Rh on Si's site in zinc-blende GeSi [F-43m] was studied in DD-RSH-CAM (remark: less sure for a partly filled d or f shell), where its ε(+/0) − E_v equals 0.38 eV, its E_c − ε(+/0) equals 0.63 eV, its ε(0/−) − E_v equals 0.75 eV and its E_c − ε(0/−) equals 0.26 eV. gaseous GaMe2I (name: iododimethylgallium) was studied in ωB97M-V//ωB97X-D3(BJ) (remark: not checked against measurements), where its AIE equals 8.68 eV and its electron affinity (adiabatic) equals 0.64 eV. the gas-phase reaction CoI2 → CoI + I was studied in rev-vdW-DF2//PBE0-D3(BJ) (remark: not checked against measurements; spin-orbit coupling is treated only roughly), where its enthalpy of reaction at 298 K equals 281.1 kJ/mol. HfO₂ (polar orthorhombic Pca2₁) doped with La on 12.5% of the cation sublattice and charge-balanced by vacancies on 3.12% of O sites (stress-free, one quasi-random Hf28La4O62 cell) was studied in HSE06 hybrid DFT (remark: not checked against measurements; the polar phase is strongly distorted), where its direction-averaged optical permittivity equals 4.35. the gas-phase abstraction GaF3 + H → GaF2 + HF was studied in r²SCAN-D4//ωB97X-D3(BJ), where its ΔH_rxn at 298 K equals -53.9 kJ/mol. Within r²SCAN+rVV10, the etch step (*Ge)2(*GeH)GeH + HF(g) → (*Ge)(*GeH)GeHF + *GeH (HF breaking the Ge-Ge back bond) on (2×1) Ge(100) with one hydrogen atom chemisorbed on each atom of the surface dimers (1.28 nm² cell) is found to have a difference in outward supercell dipole between the transition state and the starting surface (TS minus surface) of -0.08 e Å, a charge q on the reacting F at the TS geometry by Hirshfeld partitioning of -0.14 e, a charge q on the reacting H at the TS geometry by Hirshfeld partitioning of 0.05 e and an out-of-plane dipole change per cell with the reaction products still adsorbed (relative to the surface before reaction, positive outwards) of -0.18 e Å. the ionization equilibrium [RuO₃(OH)(H₂O)]⁻ ⇌ H⁺ + [RuO₃(OH)₂]²⁻ in water was studied in ωB97M-V/SMD//B3LYP-D4 with no outer waters and a literature proton hydration energy (remark: this method missed its lab check; the method's mean absolute error on like measurements is 4.1 log units), where its pKa value at 25 °C equals 10.3 and its standard Gibbs free energy of reaction at 25 °C equals 58.6 kJ/mol. Within PBE0-D3(BJ)//ωB97X-D3(BJ), gaseous SeMe(vinyl) (name: methyl(vinyl)selenium) (remark: not checked against measurements) is found to have a vertical IP of 8.07 eV and an AIE of 7.93 eV. Within RPBE, interfacial O at coincident Mo(110)/3C-SiC(111) (Si-terminated) (one solute atom per 0.84 nm², matched at 6:5 surface cells, rotated by 19.5°, SiC strained by 2.3% and 0.2%) (remark: the same calculation in r2SCAN missed its lab check; an idealized interface, with no sites tried inside the SiC; includes a transfer of charge that parted faces wouldn't have) is found to have a ΔW_sep per solute atom (Rice-Wang), solute on the SiC fracture surface, negative for embrittlement of -1.68 eV. Within ωB97X-D3(BJ), gaseous Ni(EtCp)H⁻ (doublet, anion of: (ethylcyclopentadienyl)hydridonickel) is found to have a shortest center-to-ligand Ni-C distance of 2.128 angstrom, a longest Ni(center)–C(ligand) distance of 2.562 angstrom, a r(Ni-H) (center to ligand) of 1.581 angstrom and a EtCp-Ni-H angle of 156 degrees. A C atom (bonded to 3 H and Si; one of 2 alike) of intact adsorbed SiMe2(NMe2)2 on hydroxylated m-HfO₂(1̄11) with terminal and bridging OH coverages of 2.3 and 2.3 nm⁻² (coverage 0.76 per nm²) was studied in HSE06 ΔSCF on r²SCAN+rVV10 geometries (remark: its lab check passed, but had no case like this), where its C 1s core-level binding energy (CLBE, from the surface's pre-adsorption vacuum level, aligned to one measured peak) equals 289.46 eV. A C atom (in C8H19MoN2O; bonded to 3 H and C; one of 6 alike) of the adsorbed product of the step O-Mo(NtBu)2(NMe2)* + H2O → O-Mo(NtBu)2(OH)* + HNMe2 (earlier: Mo(NtBu)2(NMe2)2 binds at O-H and loses NMe2 as HNMe2) on silanol-terminated SiO₂ (α-cristobalite, (101) face) with 4.9 single ≡Si–OH sites per nm² (coverage 0.61 per nm²) was studied in r²SCAN ΔSCF on r²SCAN+rVV10 geometries (remark: not checked against measurements; the product may have lower forms), where its core-level C 1s binding-energy shift (relative to C bonded to 3 H and C in gaseous Mo(NtBu)2(NMe2)2) equals 0.25 eV, its initial-state part of the C 1s shift (relative to C bonded to 3 H and C in gaseous Mo(NtBu)2(NMe2)2) equals 0.79 eV and its final-state (screening) part of the C 1s shift (relative to C bonded to 3 H and C in gaseous Mo(NtBu)2(NMe2)2) equals -0.54 eV. An N atom (in C7H14HfN3; bonded to H, N and Hf; accepting an H bond from N) of the adsorbed product of the step N-Hf(C5H5)(NMe2)2* + N2H4 → N-Hf(C5H5)(NMe2)(NHNH2)* + HNMe2 (earlier: HfCp(NMe2)3 binds at N-H and loses NMe2 as HNMe2) on β-Si₃N₄ (0001) facet functionalized with NH₂ at 6.0/nm² and NH at 6.0/nm² (coverage 0.67 per nm²) was studied in r²SCAN ΔSCF on r²SCAN+rVV10 geometries (remark: not checked against measurements; the product may have lower forms), where its N 1s core-electron binding energy shift (ΔCEBE) relative to N bound to 2 H and N in an isolated N₂H₄ molecule equals -3.14 eV, its initial-state contribution to the N 1s core-level shift relative to N bonded to 2 H and N in gas-phase N₂H₄ equals -0.76 eV and its final-state contribution to the N 1s core-level shift relative to N bonded to 2 H and N in gas-phase N₂H₄ equals -2.38 eV. Within GGA-PBEsol, Hf₀.₅Zr₀.₅O₂ (polar orthorhombic Pca2₁) doped with Nd on 12.5% of the cation sublattice and charge-balanced by vacancies on 3.12% of O sites (stress-free, one quasi-random Hf14Zr14Nd4O62 cell, single domain, axis 1 the long one and 3 along the polarization as counted from fluorite) (remark: not checked against measurements) is found to have a stress-form piezoelectric constant (e33) of -0.90 C m⁻², a stress-form piezoelectric constant (e31) of -0.24 C m⁻², a stress-form piezoelectric constant (e32) of -1.08 C m⁻², a stress-form piezoelectric constant (e15) of 0.19 C m⁻² and a stress-form piezoelectric constant (e24) of 0.76 C m⁻². the aqueous conversion of [Ta(C5HF6O2)(OH)4] (distorted octahedral, singlet, ligand bound by 2 carbonyl O) to [Ta(C5HF6O2)(OH)4(H2O)] (octahedral, singlet, ligand bound by 1 carbonyl O) (balanced by liquid water; ligand, in any protonation state: hexafluoroacetylacetonate) was studied in PBE0-D3(BJ)/SMD//B3LYP-D4 with no outer waters (remark: not checked against measurements), where its ΔG° at 25 °C equals 24.0 kJ/mol. the aqueous reaction SiF₃-N(SiH₃)₂ + H₂F₃⁻ (Si–N scission, SiN_x cluster model) (3 further explicit waters, etchant at 1 mol/L, associative path) was studied in LC-ωPBE-D3(BJ)/SMD//B3LYP-D4 (remark: this method missed its lab check; ωB97M-V's Si-N barriers are far below those from measured etch rates), where its activation free energy at 25 °C (largest rise from the reactants or any earlier minimum) equals 36.6 kJ/mol and its log10 of the per-bond transition state theory rate in s⁻¹ at 25 °C in 1 M etchant equals 6.4. a rutile TiO₂ supercell (8 formula units) with 1 Si substituting for Ti ((001) film at +2% biaxial strain, space group C2, the ideal rutile cell's axes a ≤ b, single domain at 0 K and fixed strain) was studied in r²SCAN+rVV10 with PBEsol's Born charges and ε∞ (remark: this method missed its lab check; functionals disagree on how polar it is; the cell is polar, so this may be a frozen ferroelectric's response; undoped rutile TiO2 comes out much too soft), where its directionally averaged static relative permittivity ε_r equals 89.2, its static relative permittivity along the film normal equals 94.5, its static ε_r (E ∥ a) equals 86.5, its static dielectric tensor component ε_bb equals 86.5 and its static permittivity ε_c equals 94.5. A Mo atom (bonded to O and 4 Cl, and to O of the surface) of intact adsorbed MoOCl4 on Ru(0001) with a quarter monolayer of atomic oxygen adsorbed at hcp hollows in a (2×2) arrangement (coverage 0.99 per nm²) was studied in RPBE ΔSCF on r²SCAN+rVV10 geometries (remark: not checked against measurements; at best metastable, as a reacted form is lower; less sure for a transition metal in a compound), where its E_B(Mo 3d5/2) + φ(adsorbate-free surface) − E_B(Mo 3d5/2 of gaseous MoOCl₄, site bonded to O and 4 Cl) equals -5.02 eV. An O atom (bonded to 3 In and 1 Zn; 2.36 Å from the defect) at interstitial H (charge -1; as H on metal; nearest metals In at 1.9 Å, In at 1.9 Å, Zn at 2.7 Å, In at 3.2 Å and In at 3.3 Å) in amorphous InGaZnO_x (In/Ga/Zn molar ratio 3/2/1) was studied in HSE06 on r²SCAN geometries (remark: such values missed their lab check; a learned potential made the glass; usually not the lowest form at this charge), where its electric quadrupole coupling constant C_Q of the O-17 nucleus equals -1.92 MHz. Within GGA-PBEsol, the jump of one solute Ge atom into a neighboring Al vacancy in Al [Fm-3m] (2.83 Å jump with fractional vector 0, 0.5, 0.5) (remark: not checked against measurements) is found to have a migration energy E_m of 0.41 eV. Within r²SCAN+rVV10, one platinum atom on an unsupported 1H-phase MoTe₂ monolayer with one tellurium vacancy on the upper side (at the transition state for passing through) is found to have a signed height from the midplane of the layer, positive above of -2.13 angstrom, an atoms-in-molecules (AIM) charge on Pt of -0.61 e, a site-projected moment of Pt (Hirshfeld scheme) of 0.01 μ_B, a net spin magnetization of 0 μ_B, a closest Pt–Te distance of 2.45 angstrom and a closest Pt–Mo distance of 2.47 angstrom. Si on C's site in C [Fd-3m] (neutral, 1e20 defects/cm³) was studied in HSE06 (partly with r²SCAN force constants) + T-matrix and Boltzmann transport (remark: the same calculation in r2SCAN missed its lab check), where its mean inverse phonon lifetime at 4 THz from defect-induced force-constant changes alone equals 0.071 ns⁻¹, its mean inverse phonon lifetime at 6 THz from defect-induced force-constant changes alone equals 0.37 ns⁻¹, its mean inverse phonon lifetime at 8 THz from defect-induced force-constant changes alone equals 1.3 ns⁻¹, its mean inverse phonon lifetime at 12 THz from defect-induced force-constant changes alone equals 7.9 ns⁻¹, its mean inverse phonon lifetime at 16 THz from defect-induced force-constant changes alone equals 61 ns⁻¹ and its mean inverse phonon lifetime at 24 THz from defect-induced force-constant changes alone equals 71 ns⁻¹. An O atom (neighbours Zn at 1.95 Å (which has 4 O), Zn at 1.95 Å (4 O), Zn at 2.02 Å (4 O), Zn at 2.04 Å (4 O); 3.45 Å from the defect) at an O vacancy (charge 0; the missing O was bonded to 1 In, 1 Ga and 1 Zn; nearest metals Zn at 1.4 Å, Ga at 1.7 Å, In at 1.9 Å, Zn at 2.8 Å and Zn at 3.4 Å) in low-density a-InGaZnO₄ (ρ = 5.53 g/cm³) (1 eV broadening, energy scale calibrated to ZnO's measured peak) was studied in r²SCAN with half a core hole (remark: not checked against measurements; a learned potential made the glass), where its X-ray absorption cross-section σ at O K-edge peak 1 of 4 equals 1.06 Mb, its O K-edge XANES peak height (absolute cross section, 2nd of 4 peaks) equals 1.33 Mb, its absolute height of the 3rd of 4 oxygen K-edge absorption peaks equals 0.82 Mb and its oxygen K-edge X-ray absorption cross section at peak 4 of 4 equals 0.55 Mb. Within transition-state theory on rev-vdW-DF2//r²SCAN+rVV10, the reaction O-[C6H11]* + HfCl4 → O-HfCl3* + [C6H11]Cl at a full inhibitor layer of 3-hexyne (bound by hexyne + H* → C6H11*; 2.7 per nm²), less one molecule per cell, on amorphous TiO₂ surface bearing 4.1 OH groups per nm² (1.46 nm² cell, gas at 10 Pa) (remark: not checked against measurements; from a constrained structure, not a true saddle; one patch of a glass that a learned potential made; with estimated vibrations) is found to have a log10 of the rate constant from the adsorbed state in s⁻¹ at 250 °C of -7.3.